We ran DFT-r2SCAN on the neutral point defect Va_Ni in VWNiPt3 in Pmmn and found that its change in total cell magnetization due to one vacancy is 0.16 μ_B.
When a neutral Ir vacancy in Ir2Si3S3 in R-3 is calculated with DFT-r2SCAN, the change in total cell magnetization due to one vacancy is 1 μ_B.
When the neutral point defect V_O in MnTi3O6 in R3 is calculated with DFT-r2SCAN, the change in total cell magnetization due to one vacancy is 0.00 μ_B.
We ran DFT-r2SCAN on the neutral point defect V_Ni in Co5Ni4 in I4/mmm and found that its change in total cell magnetization due to one vacancy is -0.31 μ_B.
We ran r²SCAN+rVV10 on the neutral point defect V_Te in NaBaSr2GaSbAsTe2 in P2_1/c and found that its change in total cell magnetization due to one vacancy is 0.00 μ_B.
We ran r²SCAN+U on a neutral O vacancy in K2Mn(SO4)F3 in Pbcn and found that its change in total cell magnetization due to one vacancy is 0.00 μ_B.
When the neutral point defect V_O in PbSc4Hf2O12 in P-1 is calculated with DFT-r2SCAN, the change in total cell magnetization due to one vacancy is 0.00 μ_B.
When a neutral O vacancy in Zr36SiO36 in Cm is calculated with DFT-PBEsol, the change in total cell magnetization due to one vacancy is 0.00 μ_B.
When the neutral point defect V_Ca in LiCa2Rh2 in Immm is calculated with DFT-r2SCAN, the change in total cell magnetization due to one vacancy is 0.04 μ_B.
We ran DFT-r2SCAN on the neutral point defect V_Ni in Ni3Si in I-4 and found that its change in total cell magnetization due to one vacancy is 0.00 μ_B.
When the neutral point defect V_Te in Cu2GaAlTe4 in I-4 is calculated with r²SCAN+rVV10, the change in total cell magnetization due to one vacancy is 0.00 μ_B.
We ran DFT-r2SCAN on the neutral point defect V_N in Ti6C2N in P4_2/mnm and found that its change in total cell magnetization due to one vacancy is 0.00 μ_B.
We ran DFT-r2SCAN on the neutral point defect V_O in K7Nb8O24 in R3m and found that its change in total cell magnetization due to one vacancy is 0.00 μ_B.
We ran DFT-r2SCAN on the neutral point defect V_O in Ba3In2O6 in I4/mmm and found that its change in total cell magnetization due to one vacancy is 0.00 μ_B.
We ran DFT-HSE06 on the neutral point defect V_O in Li2MgZrO4 in I-4m2 and found that its change in total cell magnetization due to one vacancy is 0.00 μ_B.
When the neutral point defect V_N in spinel Hf3N4 is calculated with DFT-r2SCAN, the change in total cell magnetization due to one vacancy is 0.00 μ_B.
When the neutral point defect V_Pt in ordered Mg2.4Zn0.6Pt2 in R3m is calculated with DFT-r2SCAN, the change in total cell magnetization due to one vacancy is 0.00 μ_B.
We ran DFT-r2SCAN on the neutral point defect V_Pd in La2PdGe in P2_1/m and found that its change in total cell magnetization due to one vacancy is 0.79 μ_B.
We ran DFT-r2SCAN on the neutral point defect V_O in PbSi17O36 in I-4 and found that its change in total cell magnetization due to one vacancy is 0.00 μ_B.
When the neutral point defect V_Si in Si6C6H7 in Cc is calculated with DFT-r2SCAN, the change in total cell magnetization due to one vacancy is 0.00 μ_B.
We ran r²SCAN+rVV10 on the neutral point defect V_Ag in Ba4Ag2As2SeS in P-3m1 and found that its change in total cell magnetization due to one vacancy is 0.00 μ_B.
We ran r²SCAN+rVV10 on the neutral point defect V_Cl in double perovskite Cs2TlAgCl6 and found that its change in total cell magnetization due to one vacancy is 0.00 μ_B.
When the neutral point defect V_O in rutile-type IrO2 is calculated with DFT-r2SCAN, the change in total cell magnetization due to one vacancy is 0.00 μ_B.
We ran r²SCAN+rVV10 on the neutral point defect V_S in Ca3CdS4 in Pm-3m and found that its change in total cell magnetization due to one vacancy is 0.00 μ_B.